Calculated properties

3C-SiC, Mn<sub>i</sub> center by r²SCAN => nearest-neighbour distance d<sub>NN</sub> of Mn (neighbour: C), charge +2 1.96 Å, nearest-neighbour distance d<sub>NN</sub> of Mn (neighbour: Si), charge +1 2.06 Å